low-cristobalite SiO2 (101) facet terminated by single silanols at 4.9/nm², Si atom (in a molecule with no bond to the surface; bonded to 2 O and 2 C) of intact adsorbed SiMe2(OMe)2, θ = 0.61 nm⁻² by r2SCAN ΔSCF on r2SCAN+rVV10 geometries (remark: not checked against measurements) → core-level Si 2p3/2 binding-energy shift (relative to Si bonded to 2 O and 2 C in gaseous SiMe2(OMe)2) 0.57 eV, initial-state part of the Si 2p3/2 shift (relative to Si bonded to 2 O and 2 C in gaseous SiMe2(OMe)2) 1.20 eV, final-state (screening) part of the Si 2p3/2 shift (relative to Si bonded to 2 O and 2 C in gaseous SiMe2(OMe)2) -0.63 eV
HfO2 (amorphous, 6.7 surface F per nm²), Si atom (in Cl5Si2; bonded to 3 Cl and Si) of reacted Si2Cl6 (split into Cl5FSi2 (with F from the slab, on Hf) and Cl (on Hf)), θ = 0.84 nm⁻² by PBEsol ΔSCF on r2SCAN+rVV10 geometries (remark: not checked against measurements; one small patch, and a learned potential made the glass; the surface is metastable, as it has a lower form; other products may be lower) → Si 2p3/2 binding energy minus that of Si bonded to 3 Cl and Si in gaseous Si2Cl6 -0.16 eV